## clean (110) surface of molybdenum, surface Mo atom (bonded to 10 Mo, and to 2 C of the adsorbate; level with the adsorbate-free surface's top heavy atom) beside the adsorbed product of the step Mo(CO)6 → Mo(CO)5* + CO*, adsorption density 0.89 nm⁻²
r2SCAN+rVV10 results
remark: the product may have lower forms
shortest Mo–Mo bond: 2.65 Å
longest Mo–Mo bond length: 3.35 Å
d_min(Mo_surf–C_ads): 2.09 Å
d_max(Mo–C) to the adsorbate: 2.35 Å